[vdW-DF-cx] LuAu₂ (P6/mmm, no. 191), +2.4% uniaxial strain along [0001]: lowest zone-center optical phonon frequency (negative if imaginary) = 40.55 cm-1
[HSE06] Pd3WSSe4 (P3m1): theoretical band gap Eg = 0.00 eV